Relaxed structures from a DFT study of the reaction SiCl4* → SiCl3* + Cl* on Si-terminated tetragonal WSi2(112) precovered with 8.0 Cl per nm²

They can include metastable forms and reference structures, such as a clean host or a free molecule. Learned potentials proposed many of the starting structures, and made any amorphous part.

A slab (Cl10Si60W24), relaxed in rev-vdW-DF2 with the first 48 atoms held:
94
Lattice="12.8777 0 0 -3.2607 9.6582 0 0 0 27.5" pbc="T T F"
Si 3.079 3.092 6
Si 9.518 3.092 6
Si -0.154 6.311 6
Si 6.285 6.311 6
Si 3.051 9.531 6
Si 9.49 9.531 6
Si 5.51 2.3 6.67
Si 11.949 2.3 6.67
Si 2.276 5.519 6.67
Si 8.715 5.519 6.67
Si -0.957 8.739 6.67
Si 5.482 8.739 6.67
W 1.479 1.485 7.322
W 7.918 1.485 7.322
W 4.685 4.705 7.322
W 11.124 4.705 7.322
W 1.451 7.924 7.322
W 7.89 7.924 7.322
Si 3.887 0.671 7.973
Si 10.326 0.671 7.973
Si 0.654 3.89 7.973
Si 7.093 3.89 7.973
Si 3.86 7.109 7.973
Si 10.299 7.109 7.973
Si 3.085 3.098 8.643
Si 9.524 3.098 8.643
Si -0.148 6.317 8.643
Si 6.29 6.317 8.643
Si 3.057 9.537 8.643
Si 9.496 9.537 8.643
W 5.493 2.283 9.294
W 11.932 2.283 9.294
W 2.26 5.503 9.294
W 8.699 5.503 9.294
W -0.973 8.722 9.294
W 5.465 8.722 9.294
Si 1.462 1.468 9.946
Si 7.901 1.468 9.946
Si 4.668 4.688 9.946
Si 11.107 4.688 9.946
Si 1.435 7.907 9.946
Si 7.874 7.907 9.946
Si 3.893 0.676 10.616
Si 10.332 0.676 10.616
Si 0.66 3.896 10.616
Si 7.099 3.896 10.616
Si 3.866 7.115 10.616
Si 10.304 7.115 10.616
W 3.064 3.084 11.231
W -0.156 6.305 11.241
W 9.533 3.112 11.332
W 6.278 6.313 11.25
W 3.044 9.532 11.264
W 9.506 9.525 11.254
Si 11.949 2.318 11.864
Si 2.272 5.518 11.878
Si 8.721 5.513 11.905
Si -0.929 8.712 11.893
Si 5.464 2.319 12.036
Si 5.463 8.729 11.961
Si 7.85 1.518 12.555
Si 1.476 1.445 12.744
Si 11.179 4.758 12.663
Si 4.626 4.635 12.848
Si 1.382 7.863 12.784
Si 7.86 7.92 12.774
W 10.377 0.713 13.135
W 3.797 7.118 13.135
W 10.347 7.152 13.139
W 3.911 0.674 13.217
W 0.688 3.911 13.175
W 7.172 3.929 13.213
Si 6.374 6.226 13.763
Si 3.034 3.112 13.854
Si 9.466 9.444 13.865
Si 3.038 9.461 13.853
Si 9.37 2.913 14.001
Si -0.663 2.162 14.303
Si -0.432 6.118 14.329
Si 2.054 5.79 14.46
Si 8.67 5.865 14.527
Si -0.959 8.84 14.518
Si 8.541 0.203 14.689
Cl 5.15 6.921 15.37
Si 4.611 1.449 15.472
Cl 6.32 3.031 15.483
Cl 10.145 3.314 15.968
Cl -0.815 5.759 16.375
Cl 2.394 5.763 16.516
Cl 8.326 6.134 16.569
Cl -1.373 9.011 16.563
Cl 8.647 0.329 16.75
Cl 3.369 2.547 16.776
Cl 5.376 0.066 16.853
